Calculated properties

When Ti8Si [No. 8] is calculated with r2SCAN, the volume is 17 Å³/atom.

We ran r2SCAN+D4 on alpha-gallium germanium telluride and found that its volume is 28 Å³/atom.